First-principles data

Ti₂Ta₂GeSi (P4mm), neutral Ge vacancy, supercell of 24 atoms; PBEsol; density of states within about 0.4 eV of the Fermi level: 0.744 states/eV per atom
Rh₃Al (P4/mbm); r2SCAN; density of states within about 0.4 eV of the Fermi level: 0.801 states/eV per atom